Computed values

[r2SCAN+D3(BJ)-ATM] hexagonal Nb4AlGeC2 (space group P-6m2), (11-20) face, 6.3 Å film: surface energy = 2.70 J/m2
[PET-OMat-S (machine-learned potential)] hexagonal intermetallic Co4Ni3 (space group P6_3/m), (0001) face, 7.9 Å film: surface energy = 2.06 J/m2
[DFT (PBEsol)] orthorhombic mercury selenide (HgSe) (space group Pmmn), (100) face, 6.5 Å film: surface energy = 0.21 J/m2
[MS-B86bl] orthorhombic silver telluride (Ag2Te3) (space group Immm), (001) face, 5.0 Å film (remark: doubtful: it includes the strain energy of another functional's geometry): surface energy = 0.20 J/m2
[DFT (PBEsol)] orthorhombic tungsten indium oxide (WInO4) (space group Cmmm), (010) face, 3.5 Å film: surface energy = 0.72 J/m2
[vdW-DF3-opt2] BSi2P (space group I-42d), (110) surface, 12.3 Å film (remark: doubtful: it includes the strain energy of another functional's geometry): surface energy = 1.99 J/m2
[MEAM (force field)] tetragonal intermetallic CoNi2 (space group I4_1/amd), (001) face, 5.2 Å film: surface energy = 1.99 J/m2
[r2SCAN+rVV10] Y2Ge5 (space group Pmmn), (100) surface, 7.8 Å film (remark: doubtful: it includes the strain energy of another functional's geometry): surface energy = 1.13 J/m2
[PET-OMAD-S (machine-learned potential)] rhombohedral strontium gold nitride (Sr2AuN) (space group R-3m), (11-20) face, 7.6 Å film: surface energy = 0.67 J/m2
[vdW-DF] ScHfCuGa (space group F-43m), (110) surface, 9.2 Å film (remark: doubtful: it includes the strain energy of another functional's geometry): surface energy = 1.41 J/m2
[PET-OMAD-S (machine-learned potential)] tetragonal intermetallic Sc4RhGa3 (space group P4/mmm), (110) face, 7.0 Å film: surface energy = 1.36 J/m2
[r2SCAN meta-GGA] Pt2Au3 (space group R-3m), (10-11) surface, 4.9 Å film: surface energy = 1.30 J/m2
[HSE06 hybrid DFT] BaPdCuGa (space group R3m), (11-20) surface, 8.7 Å film (remark: doubtful: it includes the strain energy of another functional's geometry): surface energy = 0.79 J/m2
[DFT (PBEsol)] cubic magnesium nickel antimonide (MgNi2Sb) (space group Fm-3m), (110) face, 4.3 Å film: surface energy = 0.88 J/m2
[r2SCAN meta-GGA] rhombohedral cadmium mercury oxide (Cd2HgO3) (space group R-3m), (10-10) face, 4.9 Å film: surface energy = 1.22 J/m2
[PET-OMat-S (machine-learned potential)] tetragonal intermetallic ScZr5Ru4 (space group P4/mmm), (101) face, 12.7 Å film: surface energy = 1.95 J/m2